Calculated properties

r2SCAN run on Cu₂AuInS₄ (copper gold indium sulfide) in #121 finished: electron occupation of the 3d subshell per copper atom = 9.6, copper 3d band centre (filled states only, Fermi level at zero) = -2.38 eV, electron occupation of the 5d subshell per gold atom = 9.5, gold 5d band centre (filled states only, Fermi level at zero) = -3.81 eV, electron occupation of the 5s subshell per indium atom = 1.0, indium 5s band centre (filled states only, Fermi level at zero) = -6.76 eV